1. AsTaO₄ (#31): SevenNet-l3i5 (machine-learned potential) energy of formation -1.95 eV per atom